{"formula": "rhodium(111)–SnO2-terminated barium stannate (001) interface", "xc": "r2SCAN+rVV10", "interfacial spacing d [Å]": 2.20}
{"formula": "platinum manganese (001) (P4/mmm)/Rb2P3(011) (Fmmm) stack", "xc": "r2SCAN+rVV10", "smallest cross-interface atomic separation [Å]": 2.29, "interfacial dipole shift [eV]": 3.06}
{"formula": "SrSn(010) (Cmcm) on a copper tantalum selenide (110) (P-43m) substrate", "xc": "r2SCAN+rVV10 with HSE06 band edges", "remark": "this method failed a lab check: a barrier's change between two metals on one substrate", "Schottky barrier to the conduction band [eV]": 0.402, "Schottky barrier to the valence band [eV]": 1.99}
{"formula": "P63/mmc Ta3AlC2(0001) on Fddd TiSi2(001)", "xc": "r2SCAN+rVV10", "separation work [J/m^2]": 4.74, "smallest cross-interface atomic separation [Å]": 2.54, "contact potential difference Φ(film) − Φ(substrate) [eV]": 1.35}
{"formula": "AcCu2Al5", "sg": "Immm", "xc": "DFT (r2SCAN)", "W_adh with Mg(0001) (DFT, r²SCAN) [J/m^2]": 1.38, "wetting ratio with the magnesium (0001) surface calculated using the r²SCAN meta-GGA": 1.132}
{"formula": "hafnium oxide–TaY interface", "xc": "r2SCAN with HSE06 band edges", "remark": "a learned potential made the glass; doubtful", "Schottky barrier to the valence band [eV]": 4.56}
{"formula": "Fe2TiSi", "sg": "Fm-3m", "xc": "DFT (r2SCAN)", "magnetization M [μB per atom]": 0.00}
{"formula": "bilayer with tungsten ditelluride on top of gallium germanium telluride", "xc": "HSE06 with r2SCAN's spin-orbit shift", "theoretical Eg(bottom layer) [eV]": 1.58, "theoretical Eg(top layer) [eV]": 1.14}
{"formula": "lanthanum oxyselenide (01-11) (P-3m1)/germanium(100) (Fd-3m) stack, lattice match 2", "xc": "r2SCAN+rVV10", "smallest cross-interface atomic separation [Å]": 2.09, "interfacial dipole shift [eV]": -1.80}
{"formula": "film of praseodymium(III) oxide (110) (Ia-3) on barium magnesium fluoride (010) (Cmc2_1)", "xc": "r2SCAN+rVV10 with HSE06 band edges", "remark": "4f levels left out", "barrier height for holes going from the film to the substrate [eV]": 3.25, "barrier height for electrons going from the substrate to the film [eV]": -1.17}
{"formula": "film of Sr2SnS4(010) (Ama2) on cuprous oxide (110) (Pn-3m), lattice match 2", "xc": "r2SCAN+rVV10 with HSE06 band edges", "barrier height for holes going from the film to the substrate [eV]": -0.766, "barrier height for electrons going from the substrate to the film [eV]": 0.868}
{"formula": "La2Ni16Ga", "sg": "R3m", "case": "(12-32)-oriented surface", "xc": "DFT (r2SCAN)", "surface energy σ [J/m^2]": 1.90}
{"formula": "Hf4N3", "sg": "R3m", "xc": "DFT (r2SCAN)", "magnetization M [μB per atom]": 0.10}
{"formula": "CaCuGe2", "sg": "Cmcm", "case": "(110)-oriented surface", "xc": "DFT (r2SCAN)", "surface energy σ [J/m^2]": 0.78}
{"formula": "P63/mmc InSe(0001) on P3121 Te(10-10)", "xc": "r2SCAN+rVV10 with HSE06 band edges", "barrier height for holes going from the film to the substrate [eV]": -0.964, "barrier height for electrons going from the substrate to the film [eV]": -0.254}
{"formula": "F-43m CdS(111)B on R-3c Ga2O3(0001), fit 2", "xc": "r2SCAN+rVV10 with HSE06 band edges", "barrier height for holes going from the film to the substrate [eV]": 0.728, "barrier height for electrons going from the substrate to the film [eV]": -1.80}
{"formula": "Li2AgSb(100) (F-43m)/tin dioxide (110) (P4_2/mnm) stack, lattice match 2", "xc": "r2SCAN+rVV10", "separation work [J/m^2]": 1.68, "smallest cross-interface atomic separation [Å]": 1.88, "interfacial dipole shift [eV]": -2.94}
{"formula": "film of copper aluminum ditelluride (001) (I-42d) on zinc indium telluride (001) (I-4), lattice match 3", "xc": "r2SCAN+rVV10 with HSE06 band edges", "barrier height for holes going from the film to the substrate [eV]": -0.252, "barrier height for electrons going from the substrate to the film [eV]": 0.413}
{"formula": "P63/mmc Cd(0001) on P42/mnm SnO2(100)", "xc": "r2SCAN+rVV10 with HSE06 band edges", "remark": "this method failed a lab check: a barrier's change between two metals on one substrate", "Schottky barrier to the conduction band [eV]": -0.461, "Schottky barrier to the valence band [eV]": 3.31}
{"formula": "zirconium tritelluride (001) (P2_1/m)/strontium titanate (100) (Pm-3m) stack", "xc": "r2SCAN+rVV10", "remark": "this method failed a lab check: work of separation", "separation work [J/m^2]": 0.433}
{"formula": "film of Ba2NF(10-14) (R-3m) on Ca2ZnN2(001) (I4/mmm)", "xc": "r2SCAN+rVV10 with HSE06 band edges", "barrier height for holes going from the film to the substrate [eV]": -0.0947, "barrier height for electrons going from the substrate to the film [eV]": 0.145}
{"formula": "film of Ba2ZrO4(001) (I4/mmm) on cadmium tin arsenide (100) (I-42d)", "xc": "r2SCAN+rVV10 with HSE06 band edges", "barrier height for holes going from the film to the substrate [eV]": -3.23, "barrier height for electrons going from the substrate to the film [eV]": 1.18}
{"formula": "Ba2HfS4(001) (I4/mmm)/HZO(001) (P2_1) [ferroelectric hafnia (100)] stack", "xc": "r2SCAN+rVV10", "separation work [J/m^2]": 1.01, "smallest cross-interface atomic separation [Å]": 2.63, "interfacial dipole shift [eV]": -1.64}
{"formula": "film of aluminum nitride (10-10) (P6_3mc) on tin dioxide (100) (P4_2/mnm)", "xc": "r2SCAN+rVV10 with HSE06 band edges", "barrier height for holes going from the film to the substrate [eV]": 0.514, "barrier height for electrons going from the substrate to the film [eV]": 3.30}
{"formula": "P42/mnm MoO2(001) on Fm-3m Li2S(111)", "xc": "r2SCAN+rVV10", "smallest cross-interface atomic separation [Å]": 1.82, "interfacial dipole shift [eV]": 1.30}
{"formula": "bilayer with WTeS on top of WTeSe", "xc": "r2SCAN+rVV10 with HSE06 band edges", "barrier height for electrons going from the bottom layer to the top layer [eV]": -0.445}
{"formula": "tungsten disilicide (110) contact to 1L-WSi2N4", "xc": "r2SCAN+rVV10", "unrelaxed work of separation W_sep [J/m^2]": 0.391, "height of the monolayer above the substrate surface [Å]": 3.51, "WF of the contact [eV]": 4.34, "vacuum-level shift ΔE_vac upon sheet adsorption [eV]": -0.457}
{"formula": "copper germanium selenide (010) (Cc)/strontium metaniobate (010) (P2_1/c) stack, lattice match 2", "xc": "r2SCAN+rVV10", "separation work [J/m^2]": 0.623, "smallest cross-interface atomic separation [Å]": 1.83, "interfacial dipole shift [eV]": 0.344}
{"formula": "lanthanum hexaboride (111) (Pm-3m)/titanium(0001) (P6_3/mmc) stack, lattice match 3", "xc": "r2SCAN+rVV10", "separation work [J/m^2]": 3.19, "smallest cross-interface atomic separation [Å]": 2.13, "contact potential difference Φ(film) − Φ(substrate) [eV]": -0.955}
{"formula": "Cu3Au(111) on HfO2(101) (tetragonal zirconia structure)", "xc": "r2SCAN+rVV10", "remark": "this method failed a lab check: a work of adhesion's change between two substrates", "ideal work of separation (W_sep) [J/m^2]": 0.800, "work of adhesion (lesser of the work of separation and twice the metal surface energy) [J/m^2]": 0.804, "contact angle (CA) [degrees]": 120}
{"formula": "zirconia–Tc3W interface", "xc": "DFT (r2SCAN)", "remark": "a learned potential made the glass", "Φm of the separated electrode [eV]": 4.25, "unrelaxed work of separation [J/m^2]": 2.82}
{"formula": "lanthanum scandate/lanthanum yttrium oxide heterostructure, strained to PbZrO3 (001)", "xc": "a dielectric-dependent hybrid + spin-orbit coupling", "barrier height for holes going from the first layer to the second layer [eV]": 0.139, "theoretical Eg(first layer) [eV]": 6.04, "theoretical Eg(second layer) [eV]": 6.86}